Calculated properties

At the r²SCAN level, MgFeH$_{4}$ (Cmcm, orthorhombic) shows a density of 3.32 g/cc, an energy above the convex hull of competing phases of 141 meV/atom and a cohesive energy of the solid of 2.72 eV per atom.